At the r²SCAN level, Dy3LaS6 (space group P21/m, no. 11) shows a hole effective mass at 31 degrees from the crystallographic c direction of 0.34 mₑ, a b-axis hole effective mass of 1.2 mₑ and a hole mass 31° off the bc-plane normal of 1.7 mₑ.